Simulation summary

We ran HSE06 on Ag substituting for Pd in L12 TiPd3 [Pm-3m] (1 in 24) (remark: doubtful) and found that its density of states N(E) averaged over approximately E$_{F}$ ± 0.4 eV is 0.726 states/eV per atom.

We ran LDA on S at the Se position (site 1 of 4) in ordered In$_{0.75}$Ga$_{0.25}$Se [P-6m2] (site fraction 1/24) (remark: doubtful: it includes the strain energy of another functional's geometry) and found that its substitution energy is -0.20 eV.

When a neutral Zn-on-Te antisite (next to 1 Be and 3 Zn) in BeZnTe2 [P3m1] (36-atom cell, from the pure elements) is calculated with r2SCAN, the E$_{form}$ is 3.67 eV.

When Bi substituting for Zr in Zr3O [R-3c] (1 in 24) is calculated with HSE06, the density of states N(E) averaged over approximately E$_{F}$ ± 0.4 eV is 0.431 states/eV per atom.

When ordered Hf$_{0.5}$Zr$_{0.5}$N [P6$_{3}$/mmc] is calculated with PBEsol, the elastic stiffness coefficient c$_{33}$ is 502.4 GPa, the elastic stiffness coefficient c$_{44}$ is 190.1 GPa, the isotropic Poisson ratio (VRH) is 0.217, the aggregate compressional wave velocity V$_{P}$ is 7.004 km s⁻¹, the speed of sound (shear waves, polycrystal) is 4.209 km s⁻¹ and the Debye temperature from elastic wave velocities is 612.0 K.

We ran HSE06 on the (11-20) surface of CaMg5As4 [P-3m1] (6.4 Å film) and found that its mean NN distance is 2.659 Å, its film thickness (nucleus to nucleus) is 4.628 Å and its shortest nearest-neighbor distance is 2.575 Å.

We ran PBEsol on C at the B position in Sc$_{2}$Rh$_{5}$B$_{2}$Si [P4/mbm] (site fraction 1/8) and found that its density of states N(E) averaged over approximately E$_{F}$ ± 0.4 eV is 0.278 states/eV per atom.

We ran HSE06 on the (010) surface of Bi2O3 [Pbcn] (5.2 Å film) and found that its E$_{surf}$ is 0.19 J/m2.

We ran PBEsol on the (11-20) surface of RuRhCoAl [P3m1] (8.2 Å film) and found that its magnetization M is 0.57 Bohr magnetons per atom.

When the (101) surface of LaY4Al5 [P4/mmm] (10.6 Å film) is calculated with rev-vdW-DF2, the work function is 3.56 eV.

When a neutral missing Y atom (site 1 of 2) in yttrium indium telluride (Y$_{6}$InTe$_{5}$) [C2/m] (36-atom supercell, referenced to the pure elements) is calculated with HSE06 (remark: doubtful: it includes the strain energy of another functional's geometry), the E$_{form}$ is 1.23 eV.

When Al substituting for B in BaB2GeO6 [R-3] (12.5% Al) is calculated with WC, the calculated largest gap near E$_{F}$ is 4.024 eV and the calculated E$_{LUMO}$ − E$_{HOMO}$ is 4.024 eV.

We ran PET-OMat-S (machine-learned potential) on a (11-20) slab of lead tin selenide (PbSnSe$_{2}$) [R-3m] (film 8.5 angstroms in thickness) and found that its E$_{surf}$ is 0.20 J/m2.

When a (10-10) slab of Ti$_{2}$InN MAX phase (film 13.2 angstroms in thickness) is calculated with r2SCAN+SOC, the density of states N(E) averaged over approximately E$_{F}$ ± 0.2 eV is 0.746 states/eV per atom.

We ran r2SCAN+D3(BJ)-ATM on lanthanum gallium oxide (La$_{3}$GaO) [C2/m] and found that its V/N is 28.5 Å^3/atom.

When the (11-20) surface of KIrF6 [R-3m] (11.4 Å film) is calculated with PBEsol, the E$_{surf}$ is 0.07 J/m2.